DFT results

compound, space group, system, method, remark, E_form [eV]
Ni6InSb, "P4/mmm, no. 123", "neutral vacant Ni site (next to 8 Ni and 4 Sb), 32-atom cell, from the pure elements", HSE06 hybrid DFT, doubtful: it includes the strain energy of another functional's geometry, 0.84
Li2SO4, "Cmcm, no. 63", "neutral Li antisite on the S site, 42-atom cell, from the pure elements", DFT-LDA, doubtful: it includes the strain energy of another functional's geometry, 10.06
Ga7As3Sb4, Cm, "neutral Sb-on-Ga antisite (site 4 of 7), 42-atom cell, from the pure elements", MACE-MPA-0+D3(BJ) (machine-learned potential), -, 1.21
L10 PdCd, -, "neutral vacant Cd site, 32-atom cell, Pd-rich", DFT (PBEsol), -, 1.16
AgBrCl, -, "neutral vacant Ag site in a sheet, 36-atom cell, from the pure elements", r2SCAN+SOC, doubtful: it includes the strain energy of another functional's geometry, 1.67
NiCdF6, "R-3, no. 148", "neutral Cd antisite on the Ni site, 32-atom cell, from the pure elements", DFT (PBEsol), -, 2.38
RhAuCuZn, "F-43m, no. 216", "neutral vacant Rh site, 32-atom cell, from the pure elements", r2SCAN meta-GGA, -, 0.80
RuIr2NiAl4, "P4mm, no. 99", "neutral vacant Ir site (8-fold site), 32-atom cell, from the pure elements", DFT (PBEsol), -, 2.13
NaMgSO4F, C2/c, "neutral O vacancy (site 1 of 2), 32-atom cell, from the pure elements", SevenNet-0 (machine-learned potential), -, 2.84
K2PdF6, "P-3m1, no. 164", "neutral vacant K site, 27-atom cell, from the pure elements", SevenNet-l3i5 (machine-learned potential), -, 5.42
Ti2NiAl, "P4/mmm, no. 123", "neutral vacant Ni site, 32-atom cell, from the pure elements", BLYP, doubtful: it includes the strain energy of another functional's geometry, 1.39
Au5Cu3, Cmmm, "neutral Au vacancy (site 2 of 3), 32-atom cell, Au-rich", r2SCAN meta-GGA, -, 0.89
Hf2FeCu, "Fm-3m, no. 225", "neutral Cu antisite on the Hf site, 32-atom cell, from the pure elements", DFT (PBEsol), -, 1.02
Sc3Se, P1, "neutral Sc vacancy (14-fold site), 32-atom cell, Sc-rich", r2SCAN meta-GGA, -, 1.99
Ti2V11, "R-3m, no. 166", "neutral vacant vanadium site (6-fold site), 52-atom cell, V-rich", HSE06 hybrid DFT, doubtful: it includes the strain energy of another functional's geometry, 1.24
GaAl2P3, "P3m1, no. 156", "neutral vacant P site (next to 1 Al and 3 Ga), 24-atom cell, from the pure elements", r2SCAN meta-GGA, doubtful, 3.80